First-principles data

At the DFT (PBE) level, the (010) facet of AlGa<sub>2</sub>P<sub>3</sub> (Imm2, No. 44) (d<sub>slab</sub> = 5.8 Å) shows a theoretical smallest direct gap of 0.739 eV.

According to DFT (PBEsol), Cu<sub>i</sub><sup>×</sup> in diamond-cubic Ge (Fd-3m, No. 227) (32-atom cell, μ<sub>i</sub> = μ<sub>i</sub>(pure element)) (remark: doubtful) has a defect formation energy of 1.68 eV.

According to DFT (PBE), a sheet of NbWTe3S (remark: doubtful: it includes the strain energy of another functional's geometry) has an energy of mixing from NbWS4 and NbWTe4 as such sheets of 27.26 meV/atom.

According to DFT (PBE), Cd<sub>Al</sub> (next to 4 As) in Al<sub>2</sub>PAs (R3m, No. 160) (sublattice concentration 1/16) has a lattice constant a of 3.972 Å, a lattice constant c of 39.36 Å, a mean distance from the doped site to its 4 nearest neighbours of 2.607 Å and a change in volume per atom of 1.179 %.

At the r2SCAN meta-GGA level, Nb<sub>W</sub> (site 2 of 2) in WN (P6<sub>3</sub>/mmc, No. 194) (sublattice concentration 1/16) shows a lattice constant a of 2.842 Å, a lattice constant c of 11.60 Å, a mean distance from the doped site to its 6 nearest neighbours of 2.261 Å and a change in volume per atom of 0.400 %.

According to DFT (PBE), the (11-20) surface of NbMoN2 (P-6m2) (8.7 Å film) has a density of states within about 0.2 eV of the Fermi level of 0.412 states/eV per atom.

At the DFT (PBE) level, the (100) facet of Ni<sub>3</sub>Ru (Pmmn, No. 59) (d<sub>slab</sub> = 8.2 Å) shows a density of states within about 0.2 eV of the Fermi level of 1.731 states/eV per atom.

At the DFT (PBE) level, the (010) facet of AlGaLi<sub>2</sub>O<sub>4</sub> (C2/m, No. 12) (d<sub>slab</sub> = 7.2 Å) shows a mean distance to the nearest neighbour of 1.907 Å, a distance between the film's outermost nuclei of 5.904 Å and a shortest distance between two atoms of 1.758 Å.

According to DFT-LDA, V<sub>Te</sub><sup>×</sup> (site 1 of 6) in HgCd<sub>5</sub>Te<sub>6</sub> (P3m1, No. 156) (36-atom supercell) has a mean outward shift of the defect site's first shell of neighbours of -0.207 Å and a largest shift of a host atom of 2.095 Å.

At the r2SCAN meta-GGA level, the (10-10) facet of NbC (P6<sub>3</sub>/mmc, No. 194) (d<sub>slab</sub> = 16.2 Å) shows a surface energy of 2.64 J/m². As measured, NbC (Fm-3m) has a mean surface energy of 2.35 J/m².

At the DFT (PBEsol) level, the (010) facet of BiScLi<sub>2</sub>S<sub>4</sub> (C2/m, No. 12) (d<sub>slab</sub> = 7.6 Å) shows a surface energy of 0.60 J/m².

At the PET-OMat-S (machine-learned potential) level, V<sub>Al</sub><sup>×</sup> (site 1 of 2) in AlLaO<sub>3</sub> (Cmcm, No. 63) (30-atom cell, μ<sub>i</sub> = μ<sub>i</sub>(pure element)) shows a defect formation energy of 11.65 eV.

According to rSCAN, Cd substituting for Au (2-fold site) in Au2PbP2 (Cmcm) (1 in 12) has a density of states within about 0.4 eV of the Fermi level of 0.310 states/eV per atom.

At the PW91 level, In<sub>3</sub>ScN<sub>4</sub> (Pm-3m, No. 221) (remark: doubtful: it includes the strain energy of another functional's geometry) shows an energy of mixing from ScN and InN in the Fm-3m structure of 56.58 meV/atom.

According to SCAN, Cs4Bi2AsCl3 (Cm) has a theoretical band gap of 0.18 eV.

According to PET-OMat-S (machine-learned potential), Ge<sub>P</sub> (site 8 of 8) in Al<sub>5</sub>In<sub>3</sub>P<sub>8</sub> (Cm, No. 8) (sublattice concentration 1/16) has a substitution energy of 1.77 eV.

According to DFT (PBE), the (001) facet of CrB-type VB (d<sub>slab</sub> = 8.9 Å) has a density of states within about 0.2 eV of the Fermi level of 0.459 states/eV per atom.

According to rSCAN, Nb<sub>Hf</sub> (site 1 of 2) in ZrHf<sub>3</sub>O<sub>8</sub> (Amm2, No. 38) (sublattice concentration 1/6) (remark: doubtful: it includes the strain energy of another functional's geometry) has a substitution energy of 3.64 eV.

According to MACE-MPA-0 (machine-learned potential), In<sub>Ga</sub> (4-fold site) in inverse spinel Ga<sub>2</sub>MgO<sub>4</sub> (Imma, No. 74) (sublattice concentration 1/16) has a substitution energy of 1.05 eV.

At the MACE-MPA-0 (machine-learned potential) level, Ba<sub>Sr</sub> in TiZrSr<sub>2</sub>O<sub>6</sub> (I4/m, No. 87) (sublattice concentration 1/6) shows a substitution energy of 0.31 eV.

At the SevenNet-l3i5 (machine-learned potential) level, Al4HfZrC5 (R3m) shows an energy of formation of -0.44 eV per atom.

According to DFT (PBEsol), the (100) facet of rutile-type RuO<sub>2</sub> (d<sub>slab</sub> = 8.9 Å) has a density of states within about 0.2 eV of the Fermi level of 0.544 states/eV per atom.

According to HSE06@PBE, the (100) surface of Na5Cl3Br2 (C2/m) (18.2 Å film) has a theoretical smallest direct gap of 5.659 eV.

According to PBE+D3(BJ), the (010) facet of Ga<sub>6</sub>PAs<sub>5</sub> (Cm, No. 8) (d<sub>slab</sub> = 12.1 Å) has an ionization potential of 4.96 eV.

According to DFT-LDA, AlTa<sub>3</sub>C<sub>2</sub> (P6<sub>3</sub>/mmc, No. 194) has a density of states within about 0.4 eV of the Fermi level of 0.209 states/eV per atom.

At the DFT (PBE) level, Pb<sub>Sb</sub> (site 1 of 2) in a sheet of Bi<sub>2</sub>Sb<sub>2</sub>S<sub>3</sub>Te<sub>3</sub> (sublattice concentration 1/4) shows a lattice constant a of 4.185 Å, a lattice constant b of 7.297 Å, a height between the outermost atoms of 7.350 Å, a mean distance from the doped site to its 6 nearest neighbours of 3.073 Å and a change in area per atom of 0.298 %.

According to DFT (PBE), Ba<sub>Sr</sub> in Ca<sub>5</sub>Sr (C2/m, No. 12) (sublattice concentration 1/6) has a lattice constant a of 6.875 Å, a lattice constant b of 11.94 Å, a lattice constant c of 6.858 Å, a mean distance from the doped site to its 12 nearest neighbours of 4.009 Å and a change in volume per atom of 0.430 %.

According to PET-OMat-S (machine-learned potential), the (110) facet of monoclinic Cr<sub>3</sub>Se<sub>4</sub> (C2/m, No. 12) (d<sub>slab</sub> = 10.5 Å) has a surface energy of 0.52 J/m².

At the DFT (PBEsol) level, Na<sub>Al</sub><sup>×</sup> in AlNaSi (P4/nmm, No. 129) (24-atom cell, μ<sub>i</sub> = μ<sub>i</sub>(pure element)) shows a defect formation energy of 1.53 eV.

According to DFT (PBEsol), Cu substituting for Mg in Mg4Ag3Au (Im-3m) (1 in 16) (remark: doubtful) has a substitution energy of 0.90 eV.

At the DFT (PBEsol) level, the (110) facet of L10 CuNi (d<sub>slab</sub> = 10.5 Å) (remark: doubtful) shows a density of states within about 0.2 eV of the Fermi level of 1.363 states/eV per atom.

At the r2SCAN meta-GGA level, S<sub>As</sub> (next to 2 Ga and 2 In) in In<sub>3</sub>GaAs<sub>3</sub>Bi (Amm2, No. 38) (sublattice concentration 1/12) shows a substitution energy of 0.05 eV.